First-principles data

At the r²SCAN+rVV10 level, AgBiP2Se6 in bilayer form shows an out-of-plane interlayer force constant per unit area of 40.9 GPa/nm, a tangential stiffness of 18.1 GPa/nm and an interlayer distance between facing atomic planes of 3.08 Å.
At the r²SCAN+rVV10 level, CdPSe3 in bilayer form shows an out-of-plane interlayer force constant per unit area of 43.0 GPa/nm, a tangential stiffness of 14.9 GPa/nm and an interlayer distance between facing atomic planes of 3.22 Å.
According to r²SCAN+rVV10, HgPSe3 in bilayer form has an out-of-plane interlayer force constant per unit area of 47.7 GPa/nm, a tangential stiffness of 10.5 GPa/nm and an interlayer distance between facing atomic planes of 2.52 Å.
According to r²SCAN+rVV10, TaSe2 in bilayer form has an out-of-plane interlayer force constant per unit area of 67.2 GPa/nm, a tangential stiffness of 21.8 GPa/nm and an interlayer distance between facing atomic planes of 3.10 Å.
At the r²SCAN+rVV10 level, LuOBr in bilayer form (remark: this method failed a lab check: normal stiffness) shows an out-of-plane interlayer force constant per unit area of 39.7 GPa/nm.
At the r²SCAN+rVV10 level, FeTe in bilayer form shows an out-of-plane interlayer force constant per unit area of 39.7 GPa/nm, a tangential stiffness of 27.6 GPa/nm and an interlayer distance between facing atomic planes of 3.18 Å.
At the r²SCAN+rVV10 level, ZrI2 in bilayer form (remark: this method failed a lab check: normal stiffness) shows an out-of-plane interlayer force constant per unit area of 41.0 GPa/nm.
According to r²SCAN+rVV10, Nb3TeI7 in bilayer form (remark: this method failed a lab check: normal stiffness) has an out-of-plane interlayer force constant per unit area of 45.3 GPa/nm.
At the r²SCAN+rVV10 level, HfSe2 in bilayer form shows an out-of-plane interlayer force constant per unit area of 57.9 GPa/nm, a tangential stiffness of 17.0 GPa/nm and an interlayer distance between facing atomic planes of 3.11 Å.
At the r²SCAN+rVV10 level, Zr3Te2 in bilayer form shows an out-of-plane interlayer force constant per unit area of 56.3 GPa/nm, a tangential stiffness of 28.3 GPa/nm and an interlayer distance between facing atomic planes of 3.04 Å.
According to r²SCAN+rVV10, bilayer ScPSe4 has an out-of-plane interlayer force constant per unit area of 41.2 GPa/nm, a tangential stiffness of 13.6 GPa/nm and an interlayer distance between facing atomic planes of 1.76 Å.
At the r²SCAN+rVV10 level, MgAl2S4 in bilayer form shows an out-of-plane interlayer force constant per unit area of 43.3 GPa/nm, a tangential stiffness of 12.0 GPa/nm and an interlayer distance between facing atomic planes of 3.25 Å.
At the r²SCAN+rVV10 level, Ta2Te in bilayer form shows an out-of-plane interlayer force constant per unit area of 64.7 GPa/nm, a tangential stiffness of 10.3 GPa/nm and an interlayer distance between facing atomic planes of 3.25 Å.
At the r²SCAN+rVV10 level, MoTe2 in bilayer form shows an out-of-plane interlayer force constant per unit area of 59.8 GPa/nm, a tangential stiffness of 26.0 GPa/nm and an interlayer distance between facing atomic planes of 3.51 Å.
At the r²SCAN+rVV10 level, bilayer VCl3 (remark: this method failed a lab check: normal stiffness) shows an out-of-plane interlayer force constant per unit area of 51.3 GPa/nm.
According to r²SCAN+rVV10, MgBr2 in bilayer form (remark: this method failed a lab check: normal stiffness) has an out-of-plane interlayer force constant per unit area of 38.3 GPa/nm.